Computed values

Ga2AlAs3 [Imm2] was studied in CHGNet 0.3.0 (machine-learned potential), where its lowest optical phonon at the zone centre (negative if imaginary) equals 30.56 cm⁻¹.
A sheet of SnSe2 (+2.4% biaxial strain in its plane) was studied in LDA, where its lowest optical phonon at the zone centre (negative if imaginary) equals 109.8 cm⁻¹.
tetragonal P6PbSn2Zn3 [P-4m2, no. 115] was studied in PBE, where its lowest optical phonon at the zone centre (negative if imaginary) equals 44.42 cm⁻¹.
orthorhombic AsGaIn2Sb2 [Imm2, no. 44] (+1.2% equibiaxial strain in (010)) was studied in PBEsol, where its lowest optical phonon at the zone centre (negative if imaginary) equals 40.02 cm⁻¹.
Within MACE-MPA-0 (machine-learned potential), orthorhombic B3CoNi2 [Cmcm, no. 63] is found to have a lowest optical phonon at the zone centre (negative if imaginary) of 129.6 cm⁻¹.
A sheet of VSe2 (+2.4% biaxial strain in its plane) was studied in PBEsol (remark: not the ground state), where its lowest optical phonon at the zone centre (negative if imaginary) equals 142.9 cm⁻¹.
rhombohedral BiO2Rb [R-3m, no. 166] was studied in PBE, where its lowest optical phonon at the zone centre (negative if imaginary) equals -75.70 cm⁻¹.
Within PBE, a sheet of HfSSe (+1.6% biaxial strain in its plane) is found to have a lowest optical phonon at the zone centre (negative if imaginary) of 105.1 cm⁻¹.
A nanosheet of germanium(II) selenide was studied in PBE, where its lowest optical phonon at the zone centre (negative if imaginary) equals 73.79 cm⁻¹.
Within LDA, tetragonal AlInSb2 [P-4m2, no. 115] is found to have a lowest optical phonon at the zone centre (negative if imaginary) of 48.05 cm⁻¹.
trigonal InN2Sc [P3m1, no. 156] was studied in BLYP, where its lowest optical phonon at the zone centre (negative if imaginary) equals 120.9 cm⁻¹.
Within LDA, tetragonal tin(IV) oxide [I41/amd, no. 141] (in the unit cell of TiO2) is found to have a lowest optical phonon at the zone centre (negative if imaginary) of 78.12 cm⁻¹.